1. LiAgNb2O6 [R3]: r2SCAN+rVV10 density 5.73 g/cm³, cohesive energy 5.99 eV/atom
2. Li3H2 [P63/mmc, #194]: rev-vdW-DF2 density 0.75 g/cm³, energy above competing phases 60 meV/atom, states at Fermi level 0.15 per eV per atom
3. K2GeO3 [Cmc21, #36]: r2SCAN+rVV10 density 3.09 g/cm³, cohesive energy 4.36 eV/atom; vs expt.: K2GeO3 (phase not stated): density 3.4 g/cm³ (294.65 K)
4. Ca3BN4 [Pmmm, #47]: DFT (PBEsol) density 2.71 g/cm³, states at Fermi level 0.31 per eV per atom
5. delafossite CuScO2 [R-3m]: r2SCAN meta-GGA density 4.59 g/cm³, energy above competing phases 9 meV/atom, cohesive energy 5.99 eV/atom
6. InPS4 [I-4, #82]: r2SCAN meta-GGA density 3.03 g/cm³; vs expt.: density 3.16 g/cm³ (tetragonal)
7. Al2TbGe2 [P-3m1, #164]: r2SCAN meta-GGA density 5.75 g/cm³, energy above competing phases -49 meV/atom, states at Fermi level 0.30 per eV per atom
8. OsZrTe [F-43m, #216]: r2SCAN meta-GGA density 10.73 g/cm³, energy above competing phases 196 meV/atom, cohesive energy 5.91 eV/atom
9. Ru2VTa3 [Cmmm, #65]: DFT (PBE) density 13.93 g/cm³, energy above competing phases -50 meV/atom, cohesive energy 7.55 eV/atom, states at Fermi level 0.43 per eV per atom
10. BiPO4 [I41/a, #88]: r2SCAN+rVV10 density 7.23 g/cm³, energy above competing phases 37 meV/atom, cohesive energy 5.03 eV/atom; vs expt.: BiPO4 (P21/m): density 6.323 g/cm³
11. Tl3AuPd2 [Cmmm, #65]: r2SCAN+rVV10 density 12.84 g/cm³, energy above competing phases 40 meV/atom, cohesive energy 3.43 eV/atom, states at Fermi level 0.48 per eV per atom
12. NaRh2AgBi2 [P-3m1]: r2SCAN+rVV10 density 9.75 g/cm³, energy above competing phases 74 meV/atom, cohesive energy 3.66 eV/atom, states at Fermi level 0.39 per eV per atom
13. Th2SrN2F4 [P-3m1, #164]: r2SCAN meta-GGA density 7.63 g/cm³, energy above competing phases 5 meV/atom, cohesive energy 6.47 eV/atom
14. AlLaH6 [R-3m, #166]: r2SCAN meta-GGA density 3.68 g/cm³, energy above competing phases -52 meV/atom
15. PtPbO3 [R-3, #148]: r2SCAN meta-GGA density 9.03 g/cm³, energy above competing phases 29 meV/atom, cohesive energy 4.29 eV/atom
16. Zn2P2Se6 [P-31m, #162]: r2SCAN+rVV10 density 4.84 g/cm³, cohesive energy 3.05 eV/atom
17. PbCs2B2O5 [C2, #5]: r2SCAN meta-GGA density 4.80 g/cm³, energy above competing phases 83 meV/atom, cohesive energy 5.19 eV/atom
18. SnIrZr [P-62m, #189]: r2SCAN meta-GGA density 11.55 g/cm³, energy above competing phases 18 meV/atom, cohesive energy 6.17 eV/atom, states at Fermi level 0.15 per eV per atom
19. Bi2LaO3Cl3 [P21/m, #11]: r2SCAN+D4 density 6.91 g/cm³
20. SnYbSb [Cmcm, #63]: BEEF-vdW density 8.31 g/cm³, states at Fermi level 0.75 per eV per atom
21. Zn12Y [I4/mmm, #139]: DFT (PBE) density 7.09 g/cm³, energy above competing phases -6 meV/atom, cohesive energy 1.53 eV/atom, states at Fermi level 0.20 per eV per atom
22. ZnLi2I4 [Pmn21, #31]: r2SCAN+rVV10 density 4.08 g/cm³, energy above competing phases 8 meV/atom, cohesive energy 2.59 eV/atom
23. BaN2 [Pnma, #62]: r2SCAN+D3 density 5.01 g/cm³, energy above competing phases 27 meV/atom, states at Fermi level 0.59 per eV per atom
24. InLiGeS4 [I-4, #82]: r2SCAN+rVV10 density 3.43 g/cm³, energy above competing phases 6 meV/atom, cohesive energy 3.76 eV/atom
25. Au3Rb2 [Immm, #71]: r2SCAN meta-GGA density 8.68 g/cm³, energy above competing phases -23 meV/atom, cohesive energy 2.69 eV/atom, states at Fermi level 0.19 per eV per atom
26. HfLiCsTe3 [Cmcm, #63]: r2SCAN meta-GGA density 5.78 g/cm³, energy above competing phases 14 meV/atom, cohesive energy 3.74 eV/atom
27. CuCaP [P63/mmc, #194]: r2SCAN+rVV10 density 4.11 g/cm³, energy above competing phases -125 meV/atom, cohesive energy 4.30 eV/atom
28. CdHg2Se [P4/mmm, #123]: r2SCAN+rVV10 density 9.89 g/cm³, energy above competing phases 212 meV/atom, cohesive energy 1.53 eV/atom, states at Fermi level 0.18 per eV per atom
29. NaMgBi [P-62m]: r2SCAN meta-GGA density 5.14 g/cm³, cohesive energy 2.15 eV/atom, states at Fermi level 0.042 per eV per atom
30. LuNaTe2 [R-3m, #166]: r2SCAN+rVV10 density 6.27 g/cm³, energy above competing phases -108 meV/atom, cohesive energy 4.17 eV/atom
31. BiSbBr2 [C2/m, #12]: r2SCAN+D4 density 5.87 g/cm³, energy above competing phases 30 meV/atom
32. AlPd2Mg [Fm-3m, #225]: r2SCAN meta-GGA density 7.40 g/cm³, energy above competing phases -2 meV/atom, cohesive energy 4.21 eV/atom, states at Fermi level 0.36 per eV per atom